First-principles data

compound	system	theory	remark	solution energy (taking up bixbyite Dy2O3 and giving off monoclinic HfO2) [eV per Dy]	change on doping in the vacuum-level step (face with the higher vacuum level before doping minus face with the lower vacuum level before doping) [eV]
unsupported 6-cation-layer Hf0.5Zr0.5O2 (001) slab cleaved from the monoclinic P21/c phase	Hf/Zr alternating planes, 2×1 cell, bare surfaces, 2 Dy_Hf and 1 V_O per 53 Å² cell, dopants in the surface cation layer of the face whose vacuum level was lower before doping	LDA on r²SCAN+rVV10 geometries	not checked against measurements	-0.431	0.62